Calculated properties

formula  space group  case  method  remark  result
HfZr₂TiO₈  I-42m, no. 121  +2% biaxial strain in the (001) plane  r²SCAN  -  lowest zone-center optical phonon frequency (negative if imaginary) 89.82 cm^-1
Al₂TeSe₄  I4/m, no. 87  -3% uniaxial strain along [110]  r²SCAN  -  calculated band gap Eg 1.72 eV
GeTiN₂O  I4mm, no. 107  -  PBEsol  -  formation energy from the elements -1.11 eV/atom
Ti₆Mo₂CuNi₃  I4mm, no. 107  -  PET-OMat-S (machine-learned potential)  -  mean atomic volume 14.5 Å³/atom
Hf4Ge4SeS3  I4mm  -  r²SCAN  -  formation energy from the elements -1.16 eV/atom
La₃ZrO  Pm-3m, no. 221  -  mTASK  -  DOS within ~0.2 eV of EF 0.788 states/eV per atom
Hf₃ZrCN₃  Pmmm, no. 47  -  MACE-MPA-0 (machine-learned potential)  -  formation energy from the elements -1.65 eV/atom
Li5Cu  P4/mmm  on the lattice of Ag5Cu  PBEsol  without LO-TO splitting  highest-frequency Γ mode without LO–TO splitting 391 cm^-1
YBO2S  Cmc21  -  PBEsol  -  formation energy from the elements -2.59 eV/atom
La₄NiIn₃  Pmm2, no. 25  -  vdW-DF2  -  mean atomic volume 33.0 Å³/atom
BaAg₂Si₂  I4/mmm, no. 139  -  PET-OMat-S (machine-learned potential)  without LO-TO splitting  highest-frequency Γ mode without LO–TO splitting 352 cm^-1
Ba4SbTe2I  I4/mmm  -  r²SCAN+D3(BJ)  doubtful  average electronic part of the relative permittivity 6.156; static refractive index n(0) averaged over directions 2.481